Calculated properties

At the transition-state theory on r²SCAN+rVV10 level, the etch step Br2(g) → Br (on a further Si) + Br (on a further Si), with the surface's Si-Si parted, and Si-H formed (the first reaction of Br2 near the Si-Si back bond of (*Si)SiBr3; once the site has reacted with 2 HBr) on (100) silicon with a 2×1 dimer reconstruction and every dimer atom singly H-terminated (1.18 nm² cell) (remark: this method missed its lab check on barriers; another bond may react more easily) shows a decadic logarithm of the barrier-crossing frequency per vacant site in s⁻¹ from the gas at 1 Torr and 25 °C of -11.8, a decadic logarithm of the barrier-crossing frequency per vacant site in s⁻¹ from the gas at 1 Torr and 250 °C of -6.1, a decadic logarithm of the barrier-crossing frequency per vacant site in s⁻¹ from the gas at 1 Torr and 600 °C of -3.0, a log₁₀[k(25 °C)/s⁻¹] for reaction from the adsorbed complex of -7.2, a log₁₀[k(250 °C)/s⁻¹] for reaction from the adsorbed complex of 0.9 and a log₁₀[k(600 °C)/s⁻¹] for reaction from the adsorbed complex of 5.1.
At the transition-state theory on rev-vdW-DF2//r²SCAN+rVV10 level, the etch step CH3Cl(g) → CH3 (on 2 Ni) + Cl (on 4 Ni) (CH3Cl breaking its C-Cl bond) on adsorbate-free Ni(100) (0.96 nm² cell) (remark: not checked against measurements) shows a common logarithm of the reaction frequency per free site in s⁻¹ at 600 °C, gas supplied at 1 Torr of 4.5, a log10 of the rate coefficient in s⁻¹ for crossing the activation barrier from the adsorbed state, 25 °C of 8.1, a log10 of the rate coefficient in s⁻¹ for crossing the activation barrier from the adsorbed state, 250 °C of 10.5 and a log10 of the rate coefficient in s⁻¹ for crossing the activation barrier from the adsorbed state, 600 °C of 11.8.
According to transition-state theory on r²SCAN+rVV10, the reaction Si3H8(g) → Si3H7* + H* (dissociative adsorption) at the two atoms of one dimer (bare Ge and bare Ge) on bare Ge(001)-2×1 surface (2.56 nm² cell) (remark: this method missed its lab check on barriers) has a log10 of the number of barrier crossings per second per free site from the gas at 1 Torr, 300 °C of 2.1, a log10 of the number of barrier crossings per second per free site from the gas at 1 Torr, 400 °C of 1.8, a log10 of the number of barrier crossings per second per free site from the gas at 1 Torr, 500 °C of 1.5, a lg(k/s⁻¹), adsorbed state → TS, at 300 °C of 8.2, a lg(k/s⁻¹), adsorbed state → TS, at 400 °C of 8.8 and a lg(k/s⁻¹), adsorbed state → TS, at 500 °C of 9.3.
At the transition-state theory on HSE06-D3(BJ)//r²SCAN+rVV10 level, the reaction O-In(acac)2* + H2O → O-In(OH)(acac)* + Hacac (co-reactant's ligand exchange; following O-H* + In(acac)3 → O-In(acac)2* + Hacac; the grafted In is bonded to one O and one OH of the surface) on hydroxylated ZnO (wurtzite) (0001), 5.6 bridging OH/nm^2 (1.08 nm² cell) (remark: r2SCAN+rVV10 missed its lab check on barriers; a lower path may exist; the polar slab has an unscreened field; the products lie above the transition state) shows a log10 of the number of barrier crossings per second per free site from the gas at 1 Torr, 200 °C of 1.7, a log10 of the number of barrier crossings per second per free site from the gas at 1 Torr, 300 °C of 1.7, a log10 of the number of barrier crossings per second per free site from the gas at 1 Torr, 400 °C of 1.7, a log10 of the rate coefficient in s⁻¹ for the barrier crossing out of an intermediate at 100 °C of -0.2, a log10 of the rate coefficient in s⁻¹ for the barrier crossing out of an intermediate at 200 °C of 2.7 and a log10 of the rate coefficient in s⁻¹ for the barrier crossing out of an intermediate at 300 °C of 4.6.
At the transition-state theory on r²SCAN+rVV10 level, the etch step HCl(g) → Cl (on 1 Al) + H (on 1 O), with the surface's O-Al and O-Al parted (HCl splitting its H-Cl bond, starting over Al and O) on amorphous Al2O3 slab carrying 7.2 F atoms per nm² of surface (1.11 nm² cell) (remark: not checked against measurements; a lower path may exist; a surface atom is also pulled from its site; one patch of a glass that a learned potential made; the surface is metastable, as it has a lower form) shows a decadic logarithm of the barrier-crossing frequency per vacant site in s⁻¹ from the gas at 1 Torr and 600 °C of 4.3, a log₁₀[k(25 °C)/s⁻¹] for reaction from the adsorbed complex of 6.9, a log₁₀[k(250 °C)/s⁻¹] for reaction from the adsorbed complex of 9.5 and a log₁₀[k(600 °C)/s⁻¹] for reaction from the adsorbed complex of 10.9.
At the transition-state theory on r²SCAN+rVV10 level, the reaction C2H4(g) → C2H4* (addition to dangling bonds; one C atom bonds to each site) at two top atoms that face each other across a trough (bare Ge and bare Ge) on otherwise H-terminated Si(110) (1.25 nm² cell) (remark: this method missed its lab check on barriers) shows a log10 of the number of barrier crossings per second per free site from the gas at 1 Torr, 400 °C of 3.1, a log10 of the number of barrier crossings per second per free site from the gas at 1 Torr, 600 °C of 2.9, a log10 of the number of barrier crossings per second per free site from the gas at 1 Torr, 800 °C of 2.8, a log10 of the number of barrier crossings per second per free site from the gas at 1 Torr, 1000 °C of 2.8, a lg(k/s⁻¹), adsorbed state → TS, at 400 °C of 11.6 and a lg(k/s⁻¹), adsorbed state → TS, at 600 °C of 11.8.
At the transition-state theory on HSE06-D3(BJ)//r²SCAN+rVV10 level, the ligand transfer F* + AlCl3 → Cl* + AlFCl2, which hands Cl to a top Si atom (originally bonded to 3 O and 1 F) on am-SiO2 with 4.1 F per nm² of surface (1.45 nm² cell) (remark: r2SCAN+rVV10 missed its lab check on barriers; a higher saddle may lie on the way; one patch of a glass that a learned potential made; the products lie above the transition state; the surface is metastable, as it has a lower form) shows a common logarithm of the reaction frequency per free site in s⁻¹ at 150 °C, gas supplied at 1 Torr of -2.1, a common logarithm of the reaction frequency per free site in s⁻¹ at 250 °C, gas supplied at 1 Torr of -1.5, a common logarithm of the reaction frequency per free site in s⁻¹ at 350 °C, gas supplied at 1 Torr of -1.1, a log10 of the rate coefficient in s⁻¹ for crossing the activation barrier from the adsorbed state, 150 °C of -1.0, a log10 of the rate coefficient in s⁻¹ for crossing the activation barrier from the adsorbed state, 250 °C of 1.6 and a log10 of the rate coefficient in s⁻¹ for crossing the activation barrier from the adsorbed state, 350 °C of 3.3.
At the transition-state theory on rev-vdW-DF2//r²SCAN+rVV10 level, the ligand transfer F* + CCl4 → Cl* + CFCl3, which hands Cl to a top Al atom (originally bonded to 4 F and 2 O) on amorphous-state AlOF (1.39 nm² cell) (remark: r2SCAN+rVV10 missed its lab check on barriers; a higher saddle may lie on the way; one site of one small amorphous model; the starting site has a lower form; this method's largest rise lies between other states) shows a common logarithm of the reaction frequency per free site in s⁻¹ at 150 °C, gas supplied at 1 Torr of -7.0, a common logarithm of the reaction frequency per free site in s⁻¹ at 250 °C, gas supplied at 1 Torr of -5.4, a common logarithm of the reaction frequency per free site in s⁻¹ at 350 °C, gas supplied at 1 Torr of -4.2, a log10 of the rate coefficient in s⁻¹ for crossing the activation barrier from the adsorbed state, 150 °C of -0.5, a log10 of the rate coefficient in s⁻¹ for crossing the activation barrier from the adsorbed state, 250 °C of 2.0 and a log10 of the rate coefficient in s⁻¹ for crossing the activation barrier from the adsorbed state, 350 °C of 3.6.
At the transition-state theory on HSE06-D3(BJ)//r²SCAN+rVV10 level, the etch step (*N)(*O)2Si(NH2) + HF(g) → (*N)(*O)SiF(NH2) + *OH (HF breaking the Si-O back bond, with a neighbouring group of the surface as the proton's relay) on amorphous Si2N2O surface with 1.7 NH2/nm², 3.4 OH/nm² and 3.4 NH/nm² (at the Si that starts bonded to O at 1.63, O at 1.64, N at 1.71 and N at 1.72 Å, whose 1.63 Å bond breaks, 1.18 nm² cell) (remark: r2SCAN+rVV10 missed its lab check on barriers; its edge-sharing tetrahedra may be unusually reactive; one patch of a glass that a learned potential made; one site of one small amorphous model; the surface is metastable, as it has a lower form) shows a decadic logarithm of the barrier-crossing frequency per vacant site in s⁻¹ from the gas at 1 Torr and 250 °C of -7.9, a decadic logarithm of the barrier-crossing frequency per vacant site in s⁻¹ from the gas at 1 Torr and 600 °C of -3.9, a log₁₀[k(25 °C)/s⁻¹] for reaction from the adsorbed complex of -19.4, a log₁₀[k(250 °C)/s⁻¹] for reaction from the adsorbed complex of -5.4 and a log₁₀[k(600 °C)/s⁻¹] for reaction from the adsorbed complex of 2.1.
According to transition-state theory on rev-vdW-DF2//r²SCAN+rVV10, the reaction AsH3(g) → AsH2* + H* (dissociative adsorption; AsH2 goes to the Ge atom and H to the P atom) at the two atoms of one dimer (bare Ge and bare P) on bare Ge(001)-2×1 surface (2.56 nm² cell) (remark: r2SCAN+rVV10 missed its lab check on barriers) has a log10 of the number of barrier crossings per second per free site from the gas at 1 Torr, 300 °C of 1.1, a log10 of the number of barrier crossings per second per free site from the gas at 1 Torr, 400 °C of 1.3 and a log10 of the number of barrier crossings per second per free site from the gas at 1 Torr, 500 °C of 1.5.
At the transition-state theory on RPBE//r²SCAN+rVV10 level, the ligand transfer F* + GaCl3 → Cl* + GaFCl2, which hands Cl to a top Hf atom (originally bonded to 6 F) on (100)-oriented HfF4 surface (1.52 nm² cell) (remark: r2SCAN+rVV10 missed its lab check on barriers; a higher saddle may lie on the way; the products lie above the transition state) shows a common logarithm of the reaction frequency per free site in s⁻¹ at 250 °C, gas supplied at 1 Torr of -6.5 and a common logarithm of the reaction frequency per free site in s⁻¹ at 350 °C, gas supplied at 1 Torr of -5.4.
According to transition-state theory on r²SCAN+rVV10, the reaction H(g) + CH3* → CH2* + H2(g) (abstraction by a radical) at a surface C atom on otherwise hydrogen-terminated diamond(110) (a neighbouring C bears H, 1.07 nm² cell) (remark: this method missed its lab check on barriers) has a log10 of the number of barrier crossings per second per free site from the gas at 1 Torr, 700 °C of 5.2, a log10 of the number of barrier crossings per second per free site from the gas at 1 Torr, 900 °C of 5.1 and a log10 of the number of barrier crossings per second per free site from the gas at 1 Torr, 1100 °C of 5.1.
According to transition-state theory on rev-vdW-DF2//r²SCAN+rVV10, the reaction H2(g) + CH3* → H* + CH4(g) (exchange with a surface group; the molecule's H atom bonds to the surface group's C atom, and the rest of the molecule stays on the surface) at a surface Ga atom on otherwise clean GaSb(110) surface (a neighbouring Sb bears H, 1.58 nm² cell) (remark: not checked against measurements) has a log10 of the number of barrier crossings per second per free site from the gas at 1 Torr, 400 °C of -7.0, a log10 of the number of barrier crossings per second per free site from the gas at 1 Torr, 550 °C of -5.1 and a log10 of the number of barrier crossings per second per free site from the gas at 1 Torr, 700 °C of -3.8.
According to transition-state theory on ωB97M-V//r²SCAN+rVV10, the ligand transfer Cl* + SiI(CH3)3 → I* + SiCl(CH3)3, which hands I to a top Cu atom (originally bonded to 3 Cl) on (110)-oriented CuCl surface (1.60 nm² cell) (remark: r2SCAN+rVV10 missed its lab check on barriers; the whole slab distorted, so it may not be the real surface) has a common logarithm of the reaction frequency per free site in s⁻¹ at 150 °C, gas supplied at 1 Torr of -6.0, a common logarithm of the reaction frequency per free site in s⁻¹ at 250 °C, gas supplied at 1 Torr of -4.8, a common logarithm of the reaction frequency per free site in s⁻¹ at 350 °C, gas supplied at 1 Torr of -4.0, a log10 of the rate coefficient in s⁻¹ for crossing the activation barrier from the adsorbed state, 150 °C of -2.2, a log10 of the rate coefficient in s⁻¹ for crossing the activation barrier from the adsorbed state, 250 °C of 0.5 and a log10 of the rate coefficient in s⁻¹ for crossing the activation barrier from the adsorbed state, 350 °C of 2.3.
According to transition-state theory on r²SCAN+rVV10, the reaction N-Ta(NtBu)(NEt2)2* + N2H4 → N-Ta(NtBu)(NEt2)(NHNH2)* + HNEt2 (co-reactant's ligand exchange; following N-H* + Ta(NtBu)(NEt2)3 → N-Ta(NtBu)(NEt2)2* + HNEt2; the grafted Ta is bonded to one NH of the surface) on (0001) face of β-Si3N4 bearing 6.0 NH2 and 6.0 NH per 100 Å² (1.50 nm² cell) (remark: this method missed its lab check on barriers; a higher saddle may lie on the way) has a log10 of the number of barrier crossings per second per free site from the gas at 1 Torr and 100 °C of -3.5, a log10 of the number of barrier crossings per second per free site from the gas at 1 Torr and 200 °C of -2.6, a log10 of the number of barrier crossings per second per free site from the gas at 1 Torr and 300 °C of -2.0, a log10 of the number of barrier crossings per second per free site from the gas at 1 Torr and 400 °C of -1.5, a log10(kf/s⁻¹) at 100 °C starting from the adsorbed pre-reaction complex of 0.0 and a log10(kf/s⁻¹) at 200 °C starting from the adsorbed pre-reaction complex of 2.4.
At the transition-state theory on HSE06-D3(BJ)//r²SCAN+rVV10 level, the reaction H2O(g) + CH3* → OH* + CH4(g) (exchange with a surface group; the molecule's H atom bonds to the surface group's C atom, and the rest of the molecule stays on the surface) at a surface In atom on otherwise clean InN(10-10) surface (a neighbouring N bears H, 1.61 nm² cell) (remark: not checked against measurements) shows a log10 of the number of barrier crossings per second per free site from the gas at 1 Torr, 400 °C of 2.2, a log10 of the number of barrier crossings per second per free site from the gas at 1 Torr, 550 °C of 2.3, a log10 of the number of barrier crossings per second per free site from the gas at 1 Torr, 700 °C of 2.4, a lg(k/s⁻¹), adsorbed state → TS, at 400 °C of 6.7, a lg(k/s⁻¹), adsorbed state → TS, at 550 °C of 7.9 and a lg(k/s⁻¹), adsorbed state → TS, at 700 °C of 8.6.
At the transition-state theory on rev-vdW-DF2//r²SCAN+rVV10 level, the ligand transfer F* + SiCl3(CH3) → Cl* + SiFCl2(CH3), which hands Cl to a top Hf atom (originally bonded to 5 F and 1 O) on amorphous HfO2 with 6.7 F per nm² (1.19 nm² cell) (remark: r2SCAN+rVV10 missed its lab check on barriers; one patch of a glass that a learned potential made; the barrier may be largely the molecule's release from another site; the surface is metastable, as it has a lower form) shows a common logarithm of the reaction frequency per free site in s⁻¹ at 150 °C, gas supplied at 1 Torr of -3.8, a common logarithm of the reaction frequency per free site in s⁻¹ at 250 °C, gas supplied at 1 Torr of -3.1, a common logarithm of the reaction frequency per free site in s⁻¹ at 350 °C, gas supplied at 1 Torr of -2.5, a log10 of the rate coefficient in s⁻¹ for crossing the activation barrier from the adsorbed state, 150 °C of 1.9, a log10 of the rate coefficient in s⁻¹ for crossing the activation barrier from the adsorbed state, 250 °C of 3.8 and a log10 of the rate coefficient in s⁻¹ for crossing the activation barrier from the adsorbed state, 350 °C of 5.0.
At the transition-state theory on HSE06-D3(BJ)//r²SCAN+rVV10 with a CCSD(T) cluster correction level, the etch step (*C)3Si• + HCl(g) → (*C)3SiCl + H(g) (the dangling bond taking Cl from HCl) on 4H-SiC(0001), with one H on each top Si atom (0.98 nm² cell) (remark: this method missed its lab check on barriers; on the hexagonally stacked one of this polytype's two terraces; semilocal DFT tends to lower or remove radicals' barriers) shows a decadic logarithm of the barrier-crossing frequency per vacant site in s⁻¹ from the gas at 1 Torr and 25 °C of -2.8, a decadic logarithm of the barrier-crossing frequency per vacant site in s⁻¹ from the gas at 1 Torr and 250 °C of -0.2, a decadic logarithm of the barrier-crossing frequency per vacant site in s⁻¹ from the gas at 1 Torr and 600 °C of 1.4 and a log₁₀[k(25 °C)/s⁻¹] for reaction from the adsorbed complex of 3.9.
At the transition-state theory on RPBE//r²SCAN+rVV10 level, the reaction NH3 → NH2* + H* (dissociative adsorption) on GaAs(110) clean surface (1.35 nm² cell) (remark: r2SCAN+rVV10 missed its lab check on barriers) shows a log10 of the number of barrier crossings per second per free site from the gas at 1 Torr, 300 °C of -7.9, a log10 of the number of barrier crossings per second per free site from the gas at 1 Torr, 400 °C of -6.3, a lg(k/s⁻¹), adsorbed state → TS, at 100 °C of -11.1, a lg(k/s⁻¹), adsorbed state → TS, at 200 °C of -5.9, a lg(k/s⁻¹), adsorbed state → TS, at 300 °C of -2.6 and a lg(k/s⁻¹), adsorbed state → TS, at 400 °C of -0.2.
At the transition-state theory on r²SCAN+rVV10 level, the etch step CH3F(g) → CH3 (on 2 Cu) + F (on 2 Cu) (CH3F breaking its C-F bond) on adsorbate-free Cu(110) (1.08 nm² cell) (remark: not checked against measurements; its electronic state is in doubt) shows a common logarithm of the reaction frequency per free site in s⁻¹ at 25 °C, gas supplied at 1 Torr of -8.7, a common logarithm of the reaction frequency per free site in s⁻¹ at 250 °C, gas supplied at 1 Torr of -3.3, a common logarithm of the reaction frequency per free site in s⁻¹ at 600 °C, gas supplied at 1 Torr of -0.2, a log10 of the rate coefficient in s⁻¹ for crossing the activation barrier from the adsorbed state, 25 °C of -4.2, a log10 of the rate coefficient in s⁻¹ for crossing the activation barrier from the adsorbed state, 250 °C of 3.3 and a log10 of the rate coefficient in s⁻¹ for crossing the activation barrier from the adsorbed state, 600 °C of 7.4.
At the transition-state theory on rev-vdW-DF2//r²SCAN+rVV10 level, the reaction Si2H6(g) → SiH3* + SiH3* (dissociative adsorption; SiH3 goes to the Al adatom and SiH3 to the Al rest atom) at an adatom and the nearest rest atom (bare Al and bare Al) on otherwise bare AlN(0001) with a 2x2 array of Al adatoms (1.00 nm² cell) (remark: r2SCAN+rVV10 missed its lab check on barriers; one fragment hasn't reached its own site; the saddle may be that of another motion) shows a log10 of the number of barrier crossings per second per free site from the gas at 1 Torr and 1100 °C of 3.8, a log10 of the number of barrier crossings per second per free site from the gas at 1 Torr and 1350 °C of 3.5, a log10 of the number of barrier crossings per second per free site from the gas at 1 Torr and 1600 °C of 3.3, a log10(kf/s⁻¹) at 1100 °C starting from the adsorbed pre-reaction complex of 11.9, a log10(kf/s⁻¹) at 1350 °C starting from the adsorbed pre-reaction complex of 12.0 and a log10(kf/s⁻¹) at 1600 °C starting from the adsorbed pre-reaction complex of 12.1.